A two-dimensional crystal of NbWS$_{4}$ (ε$_{biax}$ = +2.4% in plane) was studied in PET-MAD-S 1.6 (machine-learned potential), where its strain energy equals 15.50 meV atom⁻¹ and its mean normal membrane stress (tension positive) equals 3.215 N/m.
Within PBE, RuNiGe$_{2}$ in P2$_{1}$ ((010) plane strained biaxially by -1.5%) is found to have a strain energy of 4.338 meV atom⁻¹ and a mean in-plane stress (negative in compression) of -3.350 GPa.
MgZn$_{5}$O$_{6}$ in Cm (+1.6% (001) biaxial strain, out-of-plane dimension fixed) was studied in SevenNet-l3i5 (machine-learned potential), where its strain energy equals 5.385 meV atom⁻¹ and its mean in-plane stress (negative in compression) equals 4.224 GPa.
In$_{2}$GaAs$_{3}$ in P6$_{3}$mc ((0001) plane strained biaxially by -0.5%) was studied in PET-MAD-S 1.6 (machine-learned potential), where its strain energy equals 0.475 meV atom⁻¹ and its mean in-plane stress (negative in compression) equals -0.603 GPa.
Within PBEsol, BaSrZr$_{2}$O$_{6}$ in Fm$\bar{3}$m ([110], [001] shear strain component = +1.12%) is found to have a strain energy of 0.471 meV atom⁻¹ and a shearing stress of 0.925 GPa.
Mg$_{2}$TiSiO$_{6}$ in R3 (ε_[0001] = +1%, uniaxial) was studied in PBEsol (remark: doubtful: it includes the strain energy of another functional's geometry), where its strain energy equals 2.159 meV atom⁻¹.
LiIrAu in Imma (ε_[100] = -2.4%, uniaxial) was studied in PET-OMat-S (machine-learned potential), where its strain energy equals 9.841 meV atom⁻¹ and its stress along the uniaxial loading direction (positive for tension) equals -7.718 GPa.
CdScInO$_{4}$ in R3m (ε_[0001] = -1.5%, uniaxial) was studied in PBE, where its strain energy equals 1.725 meV atom⁻¹ and its stress along the uniaxial loading direction (positive for tension) equals -2.546 GPa.